crystal, functional, remark, result
c-[C(CHC)CHCHCHCHCH]* + O* → c-[C(CC)CHCHCHCHCH]* + OH* on Ru(10-15), harmonic transition-state theory on r²SCAN+rVV10//rev-vdW-DF2, the same calculation in rev-vdW-DF2 missed its lab check on barriers, "log10(kf/s⁻¹) at 200 °C, per site at unit coverages -4.3; log10(kf/s⁻¹) at 300 °C, per site at unit coverages -1.2; log10(kf/s⁻¹) at 400 °C, per site at unit coverages 1.0; log10 of the reverse rate coefficient in s⁻¹ per surface site at 300 °C, for unit coverages of the reacting species 1.3"
reaction Mo(CH3C(CH2)(CH3)N)((CH3)3CN)(N(CH3)2)2* → Mo((CH3)3CN)(N(CH3)2)2* + CH3C(CH2)(CH3)N* on Mo(321), harmonic transition-state theory on optB88-vdW//rev-vdW-DF2, the same calculation in rev-vdW-DF2 missed its lab check on barriers, "log10 of the rate constant of the forward reaction in s⁻¹ at 200 °C 3.5; log10 of the rate constant of the forward reaction in s⁻¹ at 300 °C 5.1; log10 of the rate constant of the forward reaction in s⁻¹ at 400 °C 6.3; log10 of the reverse rate coefficient in s⁻¹ per surface site at 300 °C, for unit coverages of the reacting species -10.4"